Simulation summary

formula & space group & case & functional & result \\
\hline
La2VTe4 & P21/m & - & r2SCAN+rVV10 & density 6.43 g/cm³; energy above competing phases 38 meV/atom; cohesive energy 4.83 eV/atom; states at Fermi level 0.05 per eV per atom \\
RhPd2 & R-3m & - & r²SCAN & density 11.85 g/cm³; energy above competing phases 82 meV/atom; cohesive energy 4.47 eV/atom; states at Fermi level 1.36 per eV per atom \\
tetragonal KLiMn$_5$Cu$_2$As$_5$ & P4/nmm, no. 129 & - & r²SCAN & density 5.06 g/cm³; energy above competing phases 37 meV/atom; cohesive energy 3.37 eV/atom; states at Fermi level 0.32 per eV per atom \\
tetragonal Mg$_2$HfSnN$_4$ & I$\bar{4}$, no. 82 & - & r2SCAN+rVV10 & density 6.01 g/cm³; cohesive energy 5.14 eV/atom \\
Sc6Ni8Ru8Si7 & Fm-3m & - & r²SCAN & density 7.30 g/cm³; energy above competing phases 8 meV/atom; cohesive energy 5.70 eV/atom; states at Fermi level 0.51 per eV per atom \\
monoclinic SrSn$_2$Se$_5$ & C2/c, no. 15 & spin-paired calculation & r²SCAN & density 5.24 g/cm³; cohesive energy 3.49 eV/atom \\
monoclinic MgZrSnO$_4$ & Pc, no. 7 & - & r2SCAN+rVV10 & density 5.21 g/cm³; energy above competing phases 83 meV/atom; cohesive energy 6.07 eV/atom \\
trigonal Ga$_3$Te$_2$ & P$\bar{3}$m1, no. 164 & - & r2SCAN+rVV10 & density 5.40 g/cm³; energy above competing phases 24 meV/atom; cohesive energy 3.13 eV/atom; states at Fermi level 0.05 per eV per atom \\